Computed values

rev-vdW-DF2 predicts that RuCl4 adsorbed on Ru(0001) precovered with 9.8 O per nm² (1.02 nm² cell) (remark: this method missed its lab check on clean surfaces; it may split as it lands) has an adsorption energy penalty vs. the clean surface (positive = weaker binding) of 3.56 eV. transition-state theory on HSE06-D3(BJ)//r²SCAN+rVV10 gives the etch step CH2F2(g) → CH2F (on 1 O) + F (on 2 In) (CH2F2 breaking its C-F bond) on bare C-type (bixbyite) In2O3(111) (cell area 1.78 nm²) (remark: not checked against measurements) a log₁₀ of the barrier-crossing rate (s⁻¹ per free site) from the gas phase at 25 °C and 1 Torr of -21.4, a log₁₀ of the barrier-crossing rate (s⁻¹ per free site) from the gas phase at 250 °C and 1 Torr of -11.3, a log₁₀ of the barrier-crossing rate (s⁻¹ per free site) from the gas phase at 600 °C and 1 Torr of -5.6, a log10(k/s⁻¹) for barrier crossing from the adsorbed state at 25 °C of -19.7, a log10(k/s⁻¹) for barrier crossing from the adsorbed state at 250 °C of -5.7 and a log10(k/s⁻¹) for barrier crossing from the adsorbed state at 600 °C of 1.8. RPBE//rev-vdW-DF2 predicts that adsorbed ZrCl2 on the Al-terminated ZrAl3(110) slab in the D0₂₃ structure (remark: the same calculation in rev-vdW-DF2 missed its lab check) has a formation energy with Zr(s), HCl(g) and H2(g) as reference states of -3.57 eV. rev-vdW-DF2 predicts that the band of the antisymmetric N-C stretch of CH3 bonded to N (one mode per cell) at the reacting site after the step SiMe3(NMe2) → SiMe3* + NMe2* on uncovered InAs(110) (1.6 nm² surface cell) (remark: not checked against measurements; the product may have lower forms) has an absolute IR intensity A per cell (E-field perpendicular to the surface) of 0.7 km/mol.